Simulation summary

AlGaSrS$_{4}$ in #125, tin at the aluminum position (Sn$_{\mathrm{Al}}$), 1 in 4; r2SCAN; substitution energy E$_{sub}$ 3.8 eV
Pb2TiNbO6 in P4/mmm, Sb substituting for Pb, 1 in 8; PET-OMat-S (machine-learned potential); substitution energy E$_{sub}$ 1.6 eV
Cd$_{3}$PCl$_{3}$ in #6, lithium at the cadmium position (Li$_{\mathrm{Cd}}$) (site 2 of 3), 1 in 12; AM05 (remark: doubtful: it includes the strain energy of another functional's geometry); substitution energy E$_{sub}$ -0.5 eV
ZnY$_{6}$Te$_{3}$S$_{2}$ in #12, phosphorus at the sulfur position (P$_{\mathrm{S}}$), 1 in 6; PBEsol; substitution energy E$_{sub}$ 0.7 eV
WC-type molybdenum monocarbide, boron at the carbon position (B$_{\mathrm{C}}$), 1 in 18; MS-PBEl (remark: doubtful: it includes the strain energy of another functional's geometry); substitution energy E$_{sub}$ 0.6 eV
CdAg$_{2}$SiSe$_{4}$ in #121, copper at the cadmium position (Cu$_{\mathrm{Cd}}$), 1 in 4; MACE-MPA-0+D3(BJ) (machine-learned potential); substitution energy E$_{sub}$ 1.0 eV
TiWC$_{2}$ in #25, tantalum at the titanium position (Ta$_{\mathrm{Ti}}$), 1 in 8; r2SCAN; substitution energy E$_{sub}$ -0.2 eV
gamma titanium aluminide, lead at the aluminum position (Pb$_{\mathrm{Al}}$), 1 in 16; r2SCAN; substitution energy E$_{sub}$ 1.0 eV
Zn$_{2}$IrSr in #160, barium at the strontium position (Ba$_{\mathrm{Sr}}$), 1 in 8; r2SCAN; substitution energy E$_{sub}$ 0.1 eV
InTl$_{2}$YBr$_{6}$ in #146, lead at the thallium position (Pb$_{\mathrm{Tl}}$) (site 2 of 2), 1 in 6; LDA (remark: doubtful: it includes the strain energy of another functional's geometry); substitution energy E$_{sub}$ 1.4 eV
Ti5Se4 in I4/m, Li substituting for Ti (12-fold site), 1 in 15; MACE-MPA-0 (machine-learned potential); substitution energy E$_{sub}$ 0.7 eV
ScSe in P-6m2, Br substituting for Se, 1 in 18; r2SCAN; substitution energy E$_{sub}$ 1.0 eV
palladium silicide in #157, iron at the palladium position (Fe$_{\mathrm{Pd}}$) (11-fold site), 1 in 18; TM (remark: doubtful: it includes the strain energy of another functional's geometry); substitution energy E$_{sub}$ 1.2 eV
AlNbZrC in #186, germanium at the aluminum position (Ge$_{\mathrm{Al}}$), 1 in 8; r2SCAN; substitution energy E$_{sub}$ -0.3 eV
full-Heusler FeCo$_{2}$Si, ruthenium at the cobalt position (Ru$_{\mathrm{Co}}$), 1 in 16; SevenNet-0 (machine-learned potential); substitution energy E$_{sub}$ 0.2 eV
Pt$_{2}$SSe$_{2}$Te in #8, iodine at the sulfur position (I$_{\mathrm{S}}$) (site 1 of 2), 1 in 6; mBEEF (remark: doubtful: it includes the strain energy of another functional's geometry); substitution energy E$_{sub}$ 0.6 eV
Pd12CuSn3 in P4/mmm, Ga substituting for Sn (site 1 of 2), 1 in 6; HSE06; substitution energy E$_{sub}$ 0.3 eV
SnSi$_{5}$ in #36, indium at the silicon position (In$_{\mathrm{Si}}$) (site 2 of 5), 1 in 30; LDA (remark: doubtful: it includes the strain energy of another functional's geometry); substitution energy E$_{sub}$ 0.8 eV
Al$_{4}$Ga$_{3}$N$_{7}$ in #8, zinc at the gallium position (Zn$_{\mathrm{Ga}}$) (site 1 of 3), 1 in 6; PET-MAD-S 1.6 (machine-learned potential); substitution energy E$_{sub}$ 2.2 eV
Mg4Rh7As6 in Im-3m, Zn substituting for Mg, 1 in 8; r2SCAN; substitution energy E$_{sub}$ 1.3 eV
MgHgS2 in Cm, Cu substituting for Mg (site 2 of 2), 1 in 8; PBEsol; substitution energy E$_{sub}$ 3.0 eV
Fe$_{2}$LiKCs$_{4}$F$_{12}$ in #166, lead at the iron position (Pb$_{\mathrm{Fe}}$), 1 in 4; r2SCAN; substitution energy E$_{sub}$ 2.7 eV
In$_{2}$CuAgSe$_{4}$ in #121, sulfur at the selenium position (S$_{\mathrm{Se}}$), 1 in 16; r2SCAN+SOC (remark: doubtful: it includes the strain energy of another functional's geometry); substitution energy E$_{sub}$ -0.1 eV
rhombohedral Sb in R-3m, Co substituting for Sb, 1 in 32; r2SCAN (remark: doubtful); substitution energy E$_{sub}$ 1.8 eV